Computed values

## Y3Al5O12 garnet, substitutional boron on the yttrium site (B_Y)
DD-RSH-CAM results
remark: this charge state isn't settled
minimum B–O interatomic distance in charge state +4: 1.39 Å
B dopant offset from the lattice site at q = +4: 1.24 Å
minimum B–O interatomic distance in charge state +3: 1.48 Å
B dopant offset from the lattice site at q = +3: 1.02 Å